Simulation summary

Formula, Space group, Theory, G0W0 electron lifetime at 2 eV [fs], Mean free path for inelastic scattering of 2 eV electrons at the G0W0 level [nm], Mean free path for inelastic scattering of 5 eV electrons at the G0W0 level [nm], Quasihole lifetime at 2 eV from one-shot GW [fs], G0W0 hole inelastic mean free path at 2 eV [nm]
merenskyite (PdTe2), -, G0W0@r2SCAN, 4.4, 2.8, 2.5, 8.9, 6.5
Zr3InH2, P4/mmm, G0W0@r2SCAN, 6.9, 2.93, 0.5, 2.8, 1.1
LiAu2Ga2, "Pmmn, orthorhombic", G0W0@r2SCAN, 12.3, 10.4, 2.3, 8.6, 6.7
LiCa3Ga3, "C2/m, monoclinic", G0W0@r2SCAN, 4.5, 1.2, 0.3, 1.6, 0.6
BaBi2, "P21/m, monoclinic", G0W0@r2SCAN, 7.9, 3.7, 1.0, 8.5, 3.0
Ti3SiN2, "P63/mmc, hexagonal", G0W0@r2SCAN, 3.8, 0.8, 0.3, 6.0, 3.1
TiV2N, "P4/nmm, tetragonal", G0W0@r2SCAN, 5.3, 0.9, 0.33, 3.8, 0.7
ZrTi2N, P63/mmc, G0W0@r2SCAN, 4.0, 1.0, 0.3, 2.5, 0.61